## bare Si(001) slab with the (2×1) reconstruction, band of the Si-H stretch of SiH bonded to three Si (one mode per cell) at the reacting site after the step SiH3CH3(g) → SiH2CH3* + H* (at neighbouring atoms of two dimers in one row (bare Si and bare Ge)), lateral cell size 2.4 nm²
rev-vdW-DF2 results
remark: not checked against measurements; the product may have lower forms
infrared intensity (per cell, field normal to the surface): 12 km/mol

## (101) facet of SiO2 (α-cristobalite) terminated by NH2 at an areal density of 4.9 nm⁻², band of the rock of CH3 bonded to C (mixed with the rock of CH2 bonded to C and N; the 4th highest in wavenumber of 4 such; 2 modes per cell) at the reacting site after the step N-H* + Hf(NEtMe)4 → N-Hf(NEtMe)3* + HNEtMe, lateral cell size 1.6 nm²
rev-vdW-DF2 results
remark: not checked against measurements; one of several forms of this termination; the product may have lower forms
infrared intensity (per cell, field normal to the surface): 0.9 km/mol